Computed values

Cu2InSr2 in R-3m by r2SCAN+rVV10 (remark: the magnetic order is undecided) -> magnetic moment 0.05 μB/atom